Calculated properties

Task: estimate the HSE06 hybrid DFT result for three-coordinate oxygen vacancy neighboring niobium and strontium in HfO<sub>2</sub> at a relative chemical potential Δμ(O) of −2 eV.
Answer: effective Hubbard U of the defect 0.714 eV and binding energy (BE) 2.06 eV